Relaxed structures from a DFT study of an ordered monolayer of the phosphonic acid C18H39O3P (R-PO(OH)2 → RPO3H* + ½ H2, R = octadecyl) on bare tetragonal W2N(001), of the β-Mo2N type; 3.64 molecules per nm², 2 per cell

They can include metastable forms, forms that only their symmetry keeps from distorting, and reference structures, such as a clean host or a free molecule. Many lattices were held, and may come from another functional. Learned potentials proposed many of the starting structures, and made any amorphous part.

A slab (36 C, 76 H, 12 N, 6 O, 2 P and 24 W atoms), relaxed in rev-vdW-DF2 with the first 18 atoms held:
156
Lattice="-3.0256 9.0769 0 -6.0513 0 0 0 0 54" pbc="T T F"
W -3.026 0 1
W -6.051 3.026 1
W -3.026 6.051 1
N -1.513 1.513 1.143
N -4.538 4.538 1.143
N -7.564 7.564 1.143
W 0 0 1.286
W -3.026 3.026 1.286
W -6.051 6.051 1.286
W -4.538 1.513 2.96
W -1.513 4.538 2.96
W -4.538 7.564 2.96
N -3.026 0 3.103
N -6.051 3.026 3.103
N -3.026 6.051 3.103
W -1.513 1.513 3.246
W -4.538 4.538 3.246
W -7.564 7.564 3.246
W -0.015 0.019 5.138
N -4.541 1.514 5.063
N -7.551 4.522 5.073
W -6.04 6.041 5.123
N -4.548 7.573 5.062
W -3.014 3.016 5.165
W -3.045 6.032 5.344
W -2.967 0.042 5.37
W -6.063 3.013 5.381
W -7.519 7.576 6.932
W -4.597 4.507 6.978
W -1.521 1.513 7.071
W -4.432 7.481 7.146
W -4.494 1.504 7.152
W -1.584 4.626 7.15
N -6.038 0.015 7.282
N -3.04 3.071 7.339
N -6.025 6.052 7.295
O -1.681 1.42 9.213
O -2.113 5.171 9.242
O -7.54 7.617 9.169
O -4.262 1.122 9.284
O -4.004 7.033 9.258
H -7.606 8.633 9.367
P -2.618 6.558 9.694
P -2.966 1.588 10.022
H -2.753 3.807 9.994
O -3.147 3.069 10.556
H -5.914 8.616 11.119
H -6.351 6.514 11.282
C -2.891 0.575 11.502
C -2.475 6.633 11.48
H -6.955 4.144 11.683
H -2.761 7.666 11.741
H -0.758 0.799 11.776
H -3.252 5.976 11.905
C -7.128 6.289 12.036
H -3.835 0.721 12.061
C -1.671 0.784 12.403
C -6.938 4.852 12.53
H -4.782 4.919 12.621
H -1.726 1.769 12.9
H -6.938 6.968 12.886
H -4.681 7.769 12.898
H -5.317 2.58 13.226
H -1.733 4.579 13.19
C -5.626 4.724 13.309
C -4.602 8.732 13.433
H -8.501 8.895 13.62
C -5.397 3.376 13.991
H -5.591 5.519 14.081
H -5.483 8.769 14.103
H -3.261 3.594 14.243
H -3.14 6.567 14.282
C -3.327 8.72 14.274
H -6.28 3.124 14.611
H -3.843 1.234 14.9
C -4.145 3.376 14.873
H -0.309 0.484 14.992
C -3.14 7.396 15.016
H -7.046 7.571 15.215
C -3.913 2.067 15.626
H -4.214 4.209 15.6
H -7.636 5.183 15.704
H -4.018 7.215 15.667
H -1.777 2.303 15.889
C -7.918 7.325 15.853
H -4.799 1.846 16.253
C -2.665 2.072 16.51
C -7.694 5.956 16.495
H -5.404 9.004 16.503
H -7.945 8.103 16.639
H -5.556 6.155 16.744
H -2.526 5.693 17.11
C -2.439 0.749 17.242
H -2.739 2.896 17.247
H -6.127 3.757 17.24
C -6.439 5.897 17.362
H -6.354 0.97 17.507
H -3.327 0.523 17.866
C -6.209 4.538 18.021
C -1.191 0.725 18.124
H -6.497 6.678 18.144
H -3.927 7.657 18.052
H -4.078 4.766 18.307
H -7.099 4.27 18.624
H -4.651 2.363 18.819
C -3.992 8.456 18.815
H -1.259 1.525 18.885
C -4.968 4.504 18.912
H -7.908 8.673 19.087
H -4.88 8.211 19.43
C -4.736 3.154 19.589
H -2.442 6.273 19.59
H -5.05 5.293 19.683
C -8.796 8.415 19.697
H -2.607 3.389 19.88
H -5.628 2.892 20.193
H -3.18 0.99 20.409
C -2.517 7.059 20.366
H -5.84 0.125 20.472
C -3.499 3.13 20.485
H -6.432 7.266 20.649
H -3.407 6.799 20.972
C -3.267 1.786 21.174
H -3.584 3.926 21.249
H -7.031 4.872 21.163
C -7.325 7.015 21.255
H -1.139 2.034 21.471
H -4.159 1.528 21.778
C -7.109 5.663 21.935
H -7.397 7.807 22.025
H -4.721 8.709 21.99
C -2.031 1.768 22.072
H -4.976 5.871 22.238
H -1.954 5.411 22.534
H -5.578 3.478 22.737
C -1.795 0.424 22.758
H -2.125 2.56 22.839
C -5.874 5.617 22.836
H -5.719 0.672 23.084
H -2.692 0.158 23.35
C -5.662 4.262 23.512
H -5.955 6.405 23.608
H -3.272 7.342 23.552
C -0.568 0.398 23.67
H -3.514 4.454 23.849
H -6.563 4.008 24.102
C -3.366 8.117 24.335
H -0.67 1.179 24.449
C -4.431 4.223 24.417
H -7.273 8.327 24.672
H -4.298 3.23 24.876
H -4.265 7.846 24.921
H -4.51 4.964 25.23
C -8.187 8.085 25.24
H -8.043 7.093 25.696
H -8.274 8.821 26.056

A slab (36 C, 76 H, 12 N, 6 O, 2 P and 24 W atoms), relaxed in rev-vdW-DF2 with the first 18 atoms held:
156
Lattice="-3.0256 9.0769 0 -6.0513 0 0 0 0 54" pbc="T T F"
W -3.026 0 1
W -6.051 3.026 1
W -3.026 6.051 1
N -1.513 1.513 1.143
N -4.538 4.538 1.143
N -7.564 7.564 1.143
W 0 0 1.286
W -3.026 3.026 1.286
W -6.051 6.051 1.286
W -4.538 1.513 2.96
W -1.513 4.538 2.96
W -4.538 7.564 2.96
N -3.026 0 3.103
N -6.051 3.026 3.103
N -3.026 6.051 3.103
W -1.513 1.513 3.246
W -4.538 4.538 3.246
W -7.564 7.564 3.246
N -4.543 1.505 5.092
N -7.564 4.548 5.059
W -6.05 6.068 5.106
N -4.545 7.558 5.055
W -3.006 3.036 5.151
W -3.029 9.048 5.166
W -6.059 3.055 5.36
W -3.018 6.065 5.388
W -6.053 9.07 5.378
W -1.524 1.508 7.031
W -4.574 4.527 6.988
W -4.559 1.584 7.098
W -7.539 7.531 7.062
W -1.574 4.524 7.164
W -4.508 7.627 7.154
N -5.991 0.028 7.33
N -6.012 6.04 7.261
N -3.05 3.034 7.356
O -1.696 1.375 9.119
O -1.621 4.724 9.23
O -7.635 7.308 9.275
O -4.612 7.864 9.282
P -1.338 0.167 9.975
P -7.355 5.98 10.046
H -5.298 6.696 10.038
H -8.357 8.54 9.951
O -5.866 0.206 10.411
O -5.849 5.993 10.537
H -6.371 8.924 11.094
H -2.812 2.354 11.162
H -3.342 5.807 11.204
C -2.378 0.252 11.438
C -2.291 5.845 11.543
H -2.064 4.842 11.948
C -2.603 1.665 11.999
H -8.154 7.926 12.128
H -5.019 8.633 12.203
H -4.671 1.292 12.455
H -1.681 2.031 12.49
C -8.147 6.934 12.605
H -4.302 3.758 12.715
C -3.778 1.676 12.981
H -4.176 6.732 13.143
H -7.156 6.822 13.083
C -4.096 3.059 13.548
C -3.21 6.909 13.658
H -3.579 0.972 13.813
H -3.345 9.063 13.753
H -6.184 2.686 13.958
H -3.206 3.458 14.076
H -5.76 5.152 14.314
H -3.076 6.049 14.34
C -5.29 3.048 14.504
C -3.314 8.208 14.457
H -5.446 8.03 14.751
C -5.595 4.412 15.122
H -8.45 8.356 15.063
H -1.765 1.33 15.288
H -5.111 2.311 15.311
C -4.546 8.258 15.359
H -1.652 4.104 15.498
H -4.703 4.765 15.677
H -7.156 6.541 15.951
C -1.719 0.529 16.051
C -6.799 4.408 16.062
H -4.488 7.455 16.118
H -3.857 0.33 16.3
H -0.831 0.758 16.673
C -7.048 5.761 16.729
H -3.272 2.724 16.81
H -6.657 3.634 16.842
C -2.974 0.582 16.921
H -3.122 5.523 17.057
H -6.15 6.045 17.314
C -3.201 1.938 17.586
C -2.219 5.785 17.645
H -8.565 7.929 17.565
H -5.944 8.872 17.697
H -5.335 1.714 17.856
H -2.314 2.198 18.197
C -2.436 7.134 18.331
H -4.769 4.118 18.355
H -2.121 4.993 18.412
C -4.449 1.979 18.467
H -4.568 6.921 18.63
H -7.591 7.383 18.932
H -0.933 0.241 19.144
C -4.684 3.334 19.132
H -4.375 1.194 19.245
C -3.671 7.173 19.23
H -6.815 3.099 19.422
H -3.795 3.603 19.735
H -6.248 5.505 19.929
C -3.887 8.524 19.912
C -5.924 3.365 20.025
H -3.593 6.381 19.999
H -6.019 8.307 20.201
H -2.993 8.773 20.518
H -2.405 1.632 20.708
C -6.159 4.716 20.7
H -5.839 2.577 20.798
C -5.126 8.566 20.804
H -2.237 4.48 20.998
H -5.266 4.982 21.301
C -2.326 0.842 21.479
H -7.73 6.877 21.527
C -7.394 4.739 21.599
H -5.049 7.778 21.578
H -4.458 0.624 21.761
H -1.434 1.101 22.083
H -3.894 3.014 22.319
C -7.624 6.082 22.291
C -3.566 0.872 22.371
H -7.306 3.943 22.363
H -3.693 5.821 22.62
H -6.724 6.348 22.879
H -3.491 0.069 23.129
C -3.8 2.209 23.074
H -3.121 8.231 23.138
C -2.794 6.092 23.209
H -5.92 1.928 23.354
H -2.911 2.468 23.683
H -5.43 4.347 23.945
C -3.036 7.434 23.902
C -5.041 2.199 23.968
H -2.684 5.297 23.972
H -5.163 7.179 24.165
H -8.202 7.696 24.515
H -1.611 0.523 24.72
H -4.938 1.393 24.717
C -5.302 3.528 24.672
C -4.286 7.446 24.784
H -6.213 3.485 25.292
H -4.461 3.801 25.332
H -4.203 6.652 25.548
C -4.534 8.793 25.463
H -5.454 8.777 26.07
H -3.698 9.062 26.13

A slab (36 C, 76 H, 12 N, 6 O, 2 P and 24 W atoms), relaxed in rev-vdW-DF2 with the first 18 atoms held:
156
Lattice="-3.0256 9.0769 0 -6.0513 0 0 0 0 54" pbc="T T F"
W -3.026 0 1
W -6.051 3.026 1
W -3.026 6.051 1
N -1.513 1.513 1.143
N -4.538 4.538 1.143
N -7.564 7.564 1.143
W 0 0 1.286
W -3.026 3.026 1.286
W -6.051 6.051 1.286
W -4.538 1.513 2.96
W -1.513 4.538 2.96
W -4.538 7.564 2.96
N -3.026 0 3.103
N -6.051 3.026 3.103
N -3.026 6.051 3.103
W -1.513 1.513 3.246
W -4.538 4.538 3.246
W -7.564 7.564 3.246
N -1.522 4.542 5.05
N -4.545 1.525 5.054
W -3.032 3.031 5.107
N -4.529 7.557 5.094
W -9.055 9.076 5.146
W -6.059 6.055 5.164
W -6.01 3.068 5.357
W -3.046 6.047 5.392
W -6.068 9.062 5.357
W -1.474 1.543 6.956
W -4.526 4.524 7.005
W -7.625 7.502 7.047
W -4.475 1.468 7.14
W -7.516 4.548 7.139
W -4.642 7.668 7.17
N -6.042 0.003 7.301
N -3.013 3.05 7.265
N -6.005 6.046 7.343
O -4.019 1.005 9.155
O -1.524 1.652 9.25
O -7.864 7.172 9.172
O -1.58 4.57 9.289
O -5.082 8.29 9.347
H -1.687 2.62 9.447
P -2.678 0.567 9.727
P -7.514 5.939 10.008
H -5.582 6.9 10.142
O -6.034 6.118 10.592
H -3.548 5.639 11.074
H -3.637 2.813 11.166
H -4.853 1.573 11.407
C -2.839 0.812 11.511
C -2.536 5.873 11.451
H -2.711 8.025 11.555
C -3.874 1.922 11.778
H -1.842 1.064 11.913
H -6.173 8.935 11.972
H -2.21 5.022 12.077
C -2.539 7.181 12.251
H -5.035 4.184 12.738
H -7.591 7.334 12.701
H -4.599 7.078 12.889
H -6.1 2.833 13.137
C -3.997 2.346 13.239
C -5.154 3.331 13.433
C -3.601 7.207 13.351
H -0.551 0.291 13.473
H -3.052 2.813 13.58
H -4.154 1.459 13.882
H -3.461 6.342 14.028
C -3.572 8.502 14.164
H -6.344 5.672 14.383
H -5.691 8.521 14.583
H -8.667 8.569 14.72
H -7.397 4.306 14.79
C -5.281 3.846 14.864
C -6.449 4.81 15.071
C -4.739 8.633 15.141
H -1.735 1.719 15.17
H -4.34 4.353 15.154
H -5.391 2.988 15.556
C -1.732 0.883 15.897
H -4.711 7.795 15.864
H -7.6 7.151 16.084
H -3.866 0.886 16.255
H -0.796 0.992 16.48
C -6.549 5.31 16.511
H -2.61 5.789 16.483
C -2.93 1.024 16.834
H -3.004 3.187 16.815
H -5.597 5.805 16.788
C -7.704 6.278 16.758
H -6.649 4.441 17.191
H -2.91 0.205 17.579
C -2.981 2.367 17.56
H -8.83 8.606 17.786
H -5.115 2.357 17.925
H -2.047 2.507 18.139
C -7.781 6.764 18.205
H -3.839 7.247 18.192
C -4.178 2.502 18.5
H -4.265 4.665 18.483
H -6.824 7.253 18.475
C -2.88 7.735 18.462
H -7.879 5.891 18.879
H -4.15 1.683 19.246
C -4.232 3.844 19.226
H -0.982 0.988 19.48
H -6.364 3.831 19.609
H -3.294 3.988 19.798
C -2.955 8.225 19.907
H -5.065 8.704 19.893
C -1.082 0.119 20.16
C -5.422 3.97 20.177
H -5.498 6.133 20.178
H -8.049 8.717 20.175
H -3.051 7.355 20.585
H -5.387 3.146 20.916
C -5.469 5.307 20.915
H -2.208 2.456 21.173
H -7.6 5.301 21.297
H -4.529 5.441 21.487
C -1.157 0.614 21.604
H -3.267 1.097 21.586
H -6.251 1.105 21.872
C -2.309 1.588 21.854
C -6.657 5.432 21.866
H -6.723 7.595 21.884
H -4.282 8.823 22.284
H -6.627 4.602 22.598
C -6.699 6.764 22.615
H -3.421 3.937 22.883
H -2.778 6.784 22.989
H -5.76 6.889 23.188
C -2.383 2.084 23.298
H -4.489 2.58 23.275
H -1.423 2.57 23.564
C -3.529 3.061 23.553
C -7.888 6.889 23.565
H -7.891 9.052 23.624
H -2.483 1.217 23.979
H -7.874 6.044 24.281
C -7.912 8.206 24.339
H -4.663 5.411 24.62
H -3.997 8.279 24.65
H -6.985 8.292 24.941
C -3.609 3.541 25.003
H -5.733 4.041 25.004
C -4.764 4.51 25.248
H -6.081 1.456 25.344
H -2.652 4.024 25.277
C -3.074 8.355 25.257
H -3.708 2.664 25.669
C -6.102 0.595 26.032
H -3.104 7.504 25.963
H -4.807 4.837 26.299
H -5.217 0.67 26.685
H -0.945 0.695 26.666

A slab (36 C, 76 H, 12 N, 6 O, 2 P and 24 W atoms), relaxed in rev-vdW-DF2 with the first 18 atoms held:
156
Lattice="-3.0256 9.0769 0 -6.0513 0 0 0 0 54" pbc="T T F"
W -3.026 0 1
W -6.051 3.026 1
W -3.026 6.051 1
N -1.513 1.513 1.143
N -4.538 4.538 1.143
N -7.564 7.564 1.143
W 0 0 1.286
W -3.026 3.026 1.286
W -6.051 6.051 1.286
W -4.538 1.513 2.96
W -1.513 4.538 2.96
W -4.538 7.564 2.96
N -3.026 0 3.103
N -6.051 3.026 3.103
N -3.026 6.051 3.103
W -1.513 1.513 3.246
W -4.538 4.538 3.246
W -7.564 7.564 3.246
N -4.53 7.55 5.034
N -4.545 1.525 5.096
N -7.553 4.544 5.071
W -6.066 6.051 5.118
W -3.028 9.065 5.147
W -3.018 3.04 5.165
W -6.056 3.012 5.375
W -3.053 6.034 5.375
W -6.046 9.062 5.355
W -1.468 1.537 6.984
W -4.565 4.565 7.01
W -7.583 7.544 7.034
W -4.578 7.625 7.122
W -4.455 1.418 7.158
W -1.575 4.479 7.166
N -6.083 6.03 7.249
N -0.021 0.015 7.325
N -3.065 2.989 7.334
O -3.495 0.899 9.154
O -7.482 7.622 9.234
O -4.926 7.836 9.195
O -1.828 4.601 9.331
O -4.404 5.01 9.285
H -4.581 6.004 9.348
P -6.286 8.492 9.649
H -3.451 2.159 9.919
P -3.112 4.449 10.113
O -3.516 3.011 10.531
H -1.061 0.447 10.872
H -2.806 6.415 11.366
C -5.995 8.619 11.43
C -3.155 5.4 11.633
C -1.773 0.48 11.717
H -2.135 1.519 11.776
H -5.764 7.596 11.769
H -4.227 5.477 11.885
H -6.908 8.943 11.954
H -6.503 5.681 12.333
H -5.333 1.311 12.431
H -2.024 3.775 12.587
C -2.356 4.803 12.817
H -3.583 8.203 12.885
C -1.013 0.13 12.996
C -7.205 5.666 13.19
C -5.97 1.149 13.323
H -7.546 6.711 13.324
H -6.44 2.131 13.526
H -3.026 4.712 13.69
H -1.71 0.052 13.852
H -3.32 1.84 13.981
H -4.675 6.347 14.033
H -6.029 4.218 14.294
H -7.687 8.821 14.322
C -5.108 0.74 14.518
C -6.474 5.219 14.453
C -3.992 1.728 14.854
C -5.386 6.207 14.87
H -4.431 2.731 15.026
H -5.847 7.201 15.033
H -7.201 5.101 15.28
H -5.755 0.603 15.406
H -1.373 2.391 15.575
H -2.81 6.891 15.612
H -2.751 0.309 15.919
H -4.168 4.797 15.972
C -3.182 1.317 16.084
C -4.609 5.802 16.12
C -2.06 2.291 16.437
C -3.5 6.792 16.473
H -2.49 3.3 16.596
H -3.943 7.798 16.617
H -3.862 1.211 16.952
H -5.305 5.702 16.976
H -5.507 2.956 17.161
H -6.954 7.483 17.197
H -0.833 0.875 17.522
H -2.269 5.398 17.576
C -1.264 1.884 17.677
C -2.707 6.405 17.719
C -6.195 2.863 18.024
C -7.644 7.393 18.058
H -6.627 3.872 18.173
H -8.082 8.402 18.198
H -1.95 1.787 18.541
H -3.394 6.313 18.582
H -3.596 3.548 18.751
H -5.046 8.08 18.789
H -4.962 1.461 19.121
H -6.42 5.998 19.168
C -5.399 2.468 19.268
C -6.854 7.008 19.307
C -4.285 3.455 19.612
C -5.738 7.992 19.649
H -4.723 4.463 19.755
H -6.173 9.002 19.788
H -6.086 2.373 20.131
H -7.544 6.92 20.168
H -1.685 4.149 20.35
H -3.137 8.664 20.382
H -3.055 2.061 20.72
H -4.523 6.592 20.765
C -3.492 3.07 20.861
C -4.952 7.605 20.901
C -2.379 4.057 21.208
C -3.833 8.586 21.241
H -2.817 5.065 21.349
H -1.239 0.521 21.369
H -4.183 2.978 21.721
H -5.645 7.524 21.76
H -4.272 0.206 21.984
H -5.832 4.748 21.986
H -1.153 2.661 22.315
H -2.609 7.202 22.368
C -1.596 3.666 22.461
C -3.051 8.209 22.498
C -4.971 0.129 22.839
C -6.542 4.652 22.832
H -5.416 1.137 22.954
H -6.98 5.659 22.973
H -2.294 3.564 23.313
H -3.748 8.124 23.353
H -2.391 0.82 23.51
H -3.94 5.33 23.619
H -5.353 3.241 23.957
H -6.789 7.838 24.005
C -5.777 4.254 24.095
C -7.212 8.857 24.104
C -3.057 0.771 24.392
C -4.659 5.234 24.449
H -3.486 1.784 24.501
H -5.065 6.239 24.649
H -6.487 4.173 24.939
H -7.902 8.818 24.969
H -4.101 4.916 25.344
H -4.783 8.516 25.537
C -2.237 0.428 25.634
H -1.44 1.169 25.806
H -2.869 0.399 26.536
